MnCrTeO₆ (space group Pc, no. 7) / r2SCAN+U / largest site-resolved magnetic moment 3.31 μB / Js 0.12 T / energy of the lowest non-ferromagnetic order relative to the ferromagnetic state -5 meV per magnetic atom
EuMg₂In₅ (space group P4/mmm, no. 123) / PBE / largest site-resolved magnetic moment 6.81 μB / Js 0.00 T / absolute value of the spin polarization at EF 0.0 % / energy of the lowest non-ferromagnetic order relative to the ferromagnetic state -14 meV per magnetic atom
Sc₃TlB (space group Pm-3m, no. 221) / r2SCAN / ΔHf -0.44 eV atom⁻¹
Ba₂ThO₄ (space group Cmce, no. 64) / HSE06 / theoretical electronic band gap 4.70 eV
Nb₂Co₃Si (space group P6₃/mmc, no. 194) / r2SCAN / D_calc 8.60 g/cc / E_compound − E_competing phases 33 meV atom⁻¹ / energy of cohesion 5.64 eV atom⁻¹ / N(EF) 0.98 per eV per atom
TbPd₄Au₃ (space group I4/mmm, no. 139) / r2SCAN (remark: 4f moments left out) / magnetic moment per atom 0.00 Bohr magnetons per atom
KCuO₂ (space group Cmcm, no. 63) / r2SCAN / magnetic moment per atom 0.00 Bohr magnetons per atom
MoAl₅ (space group R-3c, no. 167) / r2SCAN / ΔHf -0.26 eV atom⁻¹